First-principles data

Hf1 S2 Se2 Zr1, isolated sheet by DFT (PBE) -> cell length a 3.725 Å, b-axis lattice constant 6.445 Å, average distance from each atom to its closest neighbor 2.598 Å, thickness between the outermost atoms 3.029 Å, shortest bond length from Se to its first coordination sphere 2.688 Å, distance from selenium to the furthest atom in its first coordination sphere 2.713 Å
Ag3 Cu3 In2 [Pmm2], -2% uniaxial strain along [100] by PET-OMat-S (machine-learned potential) (remark: doubtful: it relaxed to a cell whose proportions differ from the given one's by over 8%) -> strain energy 1.872 meV/atom, applied uniaxial stress (σ > 0 for tension) -1.744 GPa
MoSeTe, sheet by AM05 -> lowest q = 0 optical phonon frequency ν_opt (minus sign if imaginary) 133.7 cm-1
Pd1 Pt1 Si2 [P2₁], on the lattice of CoPdSi2 by SCAN -> D(E) averaged from about 0.2 eV below to about 0.2 eV above E_F 0.235 states/eV per atom